lead zinc bromide (Pb₂ZnBr₆) (No. 139)
functional: DFT-LDA
hole mass (harmonic mean over directions): 0.879 m_e